| Crystal | System | Theory | Remark | Quadrupole coupling C_Q of ⁷¹Ga [MHz] |
|---|---|---|---|---|
| amorphous InGaZnO4 of low density (5.53 g/cm³) | Ga atom (bonded to 4 O at 1.82 to 1.86 Å), defect-free, quenched sample 3 | HSE06 on r²SCAN geometries | such values missed their lab check; a learned potential made the glass | 22.9 |